## MgZnSe2 (P3m1), (11-20) surface, 8.3 Å film
DFT (PBE) results
specific surface energy: 0.32 J/m2

## HfZr$_2$N$_3$ (#164), (10$\bar{1}$0) face, 8.3 Å film
DFT-LDA results
specific surface energy: 3.10 J/m2

## B20 NiSi (#198), (001) face, 8.9 Å film
DFT (PBE) results
remark: doubtful: it includes the strain energy of another functional's geometry
specific surface energy: 0.77 J/m2

## WVO4 (Cmmm), (010) surface, 6.7 Å film
PET-OMAD-S (machine-learned potential) results
specific surface energy: 0.90 J/m2

## r-TiAl$_2$, (001) face, 18.2 Å film
EAM (force field) results
specific surface energy: 1.09 J/m2

## CuInSSe (#156), (11$\bar{2}$0) face, 6.0 Å film
PET-OMAD-S (machine-learned potential) results
specific surface energy: 0.33 J/m2

## TiSi (#194), (10$\bar{1}$0) face, 11.8 Å film
WC results
remark: doubtful: it includes the strain energy of another functional's geometry
specific surface energy: 1.48 J/m2

## PbSnTe$_2$ (#166), (11$\bar{2}$0) face, 6.8 Å film
PET-OMat-S (machine-learned potential) results
specific surface energy: 0.40 J/m2

## FeNiP4 (P2/m), (110) surface, 7.5 Å film
DFT-LDA results
remark: doubtful: it includes the strain energy of another functional's geometry
specific surface energy: 1.25 J/m2

## Li$_3$As (#225), (110) face, 19.5 Å film
PBE+D3(BJ) results
remark: doubtful: it includes the strain energy of another functional's geometry
specific surface energy: 1.02 J/m2

## Mg$_2$PtAg (#123), (110) face, 6.6 Å film
MACE-MPA-0 (machine-learned potential) results
specific surface energy: 0.95 J/m2

## HfNi$_2$Si$_2$ (#139), (100) face, 7.4 Å film
PET-OMat-S (machine-learned potential) results
specific surface energy: 2.10 J/m2

## HfTa2NbO8 (Imm2), (010) surface, 3.5 Å film
r2SCAN meta-GGA results
remark: doubtful: it includes the strain energy of another functional's geometry
specific surface energy: 1.26 J/m2

## rock salt MgS (#225), (110) face, 11.0 Å film
PW91 results
remark: doubtful: it includes the strain energy of another functional's geometry
specific surface energy: 0.89 J/m2

## θ-TaN, (11$\bar{2}$0) face, 5.9 Å film
PW91 results
remark: doubtful: it includes the strain energy of another functional's geometry
specific surface energy: 3.02 J/m2

## rock salt SnSe (#225), (001) face, 14.9 Å film
DFT (PBE) results
remark: doubtful: it includes the strain energy of another functional's geometry
specific surface energy: 0.15 J/m2

## Ge$_2$N$_2$O (#36), (010) face, 11.7 Å film
PBE+D3 results
remark: doubtful: it includes the strain energy of another functional's geometry
specific surface energy: 1.61 J/m2

## rock salt MgO, (001) face, 6.3 Å film
r2SCAN meta-GGA results
specific surface energy: 1.10 J/m2
lab value: surface energy = 1.15 J/m² (rock-salt, (001) face)

## VIr$_3$ (#139), (100) face, 5.7 Å film
r2SCAN meta-GGA results
remark: doubtful: it includes the strain energy of another functional's geometry
specific surface energy: 3.37 J/m2

## lautite (CuAsS), (010) face, 3.8 Å film
DFT (PBEsol) results
specific surface energy: 0.44 J/m2

## zinc blende GaN (#216), (110) face, 11.1 Å film
DFT (PBE) results
remark: doubtful: it includes the strain energy of another functional's geometry
specific surface energy: 1.90 J/m2

## Ta2O5 (Cmmm), (010) surface, 6.6 Å film
DFT (PBE) results
specific surface energy: 0.64 J/m2

## TiIrSi$_2$ (#11), (010) face, 4.0 Å film
DFT (PBEsol) results
specific surface energy: 1.67 J/m2

## SnGeSb$_2$Se$_2$Te$_3$ (#8), (010) face, 8.9 Å film
rev-vdW-DF2 results
remark: doubtful: it includes the strain energy of another functional's geometry
specific surface energy: 0.35 J/m2

## MoPt2-type VPt$_2$, (100) face, 9.6 Å film
DFT (PBE) results
specific surface energy: 2.24 J/m2

## TiS$_2$ (#29), (100) face, 12.2 Å film
PET-MAD-S 1.6 (machine-learned potential) results
specific surface energy: 0.78 J/m2

## CoNiAl$_2$ (#123), (110) face, 4.1 Å film
DFT (PBE) results
specific surface energy: 1.88 J/m2

## ordered Ga$_{0.5}$Al$_{0.5}$Sb (#160), (11$\bar{2}$0) face, 6.5 Å film
PET-OMat-S (machine-learned potential) results
specific surface energy: 0.51 J/m2

## β-Ga2O3 (C2/m), (001) surface, 11.4 Å film
SevenNet-l3i5 (machine-learned potential) results
specific surface energy: 0.97 J/m2

## WNi (#123), (110) face, 5.6 Å film
DFT (PBEsol) results
specific surface energy: 3.26 J/m2

## cubic SrSi$_2$, (001) face, 6.6 Å film
PET-MAD-S 1.6+D3(BJ) (machine-learned potential) results
specific surface energy: 1.00 J/m2

## InBP$_2$ (#156), (11$\bar{2}$0) face, 3.6 Å film
PET-OMat-S (machine-learned potential) results
specific surface energy: 0.10 J/m2